r2SCAN run on amorphous GaZnO_x (Ga/Zn = 2/1), Zn atom (with a share of the trapped electrons; neighbours O at 1.98, 1.99 and 2.14 Å; nearest metal Ga at 2.44 Å; 3.31 Å from the defect) at interstitial H (charge -1; as a hydroxyl; nearest metals Ga at 2.4 Å, Zn at 2.7 Å, Ga at 2.7 Å, Ga at 3.0 Å and Zn at 3.1 Å) (remark: a learned potential made the glass; metals trap two of the electrons) finished: gain ΔN_s in sphere-integrated s-state occupation, referenced to the same atom in the defect-free system = 0.07
r2SCAN run on amorphous InGaO_x (In/Ga = 2/1), In atom (with a share of the trapped electrons; neighbours O at 2.05, 2.25 and 2.35 Å; H at 2.23 Å; nearest metal In at 2.91 Å; 1.71 Å from the defect) at an O vacancy with one H 2.6 Å away (charge -1; as H on metal; the missing O was bonded to 3 In and 1 Ga; the metals nearest to the vacant site are In at 1.7 Å, Ga at 2.2 Å, In at 2.2 Å, Ga at 2.5 Å and Ga at 3.5 Å) (remark: a learned potential made the glass; metals trap two of the electrons, and in HSE06 such forms are almost never as stable as charge +1) finished: gain ΔN_s in sphere-integrated s-state occupation, referenced to the same atom in the defect-free system = 0.19